Compound & Symmetry & Functional & Computed bandgap energy [eV] \\
\hline
Ba2SrSnSe4 & P2/m & r²SCAN+rVV10 & 1.94 \\